First-principles data

## BaSrAg2Sb2Se6 (Pm)
DFT (PBEsol) results
avg. distance from Ba to its 10 NNs: 3.394 Å
avg. distance from Sr to its 10 NNs: 3.323 Å

## K3Cd3OCl8 (P1), middle pair
DD-r2SCANH results
remark: doubtful
calculated largest spacing between adjacent energy levels near the Fermi level: 4.361 eV

## (010) Ni2AuAgSn4 surface (#12), d_slab = 8.2 Å
PET-OMat-S (machine-learned potential) results
specific surface energy: 0.8 J/m2

## Ag2Zn7 (#162), cadmium atom occupying a silver lattice site, 1 in every 6 substituted
DFT (r2SCAN) results
density of states within about 0.4 eV of the Fermi energy: 0.300 states/eV per atom